{"compound": "monoclinic HfO2", "space_group": "P21/c", "system": "Ti on the Hf site next to N at an interstitial site (Ti_{Hf}–N_{i}), charge +2, spin 1/2, about C1 symmetry, nucleus: O with 1 N at 1.35 Å, 1 Ti at 2.18 Å and 2 Hf at 2.30 to 2.43 Å, 1.35 Å from the atom with the most spin", "method": "PBEsol on HSE06 geometries", "¹⁷O A_iso [MHz]": -7.01, "uniaxial hyperfine constant b of the oxygen-17 nucleus (A∥ = a + 2b) [MHz]": -25.3, "quadrupolar coupling constant χ of oxygen-17 [MHz]": -10.3, "Voronoi atomic spin population ρ [electrons]": 0.144}
{"compound": "zircon-type HfSiO4", "system": "B on the Si site next to the O vacancy (B_{Si}–V_{O}), charge 0, spin 1/2, about Cs symmetry, nucleus: O with 1 B at 1.39 Å and 2 Hf at 2.25 Å, 4.42 Å from the atom with the most spin", "method": "r2SCAN on HSE06 geometries", "remark": "in a test radical the isotropic part was over 25% off the all-electron value", "¹⁷O A_iso [MHz]": -10.3, "uniaxial hyperfine constant b of the oxygen-17 nucleus (A∥ = a + 2b) [MHz]": -3.64}